DFT results

crystal; symmetry; system; method; V/N [Å3/atom]
MoSiC2; #115; +3% biaxial strain parallel to (001); DFT (LDA); 11.9